First-principles data

compound  space group  system  functional  remark  electronic DOS in a window of about ±0.4 eV centered on the Fermi energy [states/eV per atom]
Zr6InAl  Pm-3  neutral In vacancy, 32-atom cell  r²SCAN  -  1.105
NbPt₃  I4/mmm, no. 139  Pd-on-Pt substitution (Pd_Pt) (site 1 of 2), 16.7% Pd  HSE  -  0.344
HfAuIn  P6̄m2, no. 187  Cu-on-Au substitution (Cu_Au), 1 in 12  HSE  doubtful  0.375
Ta₆WC₇  P1̄, no. 2  neutral C vacancy (V_C) (site 2 of 4), 42-atom cell  optPBE-vdW  -  0.342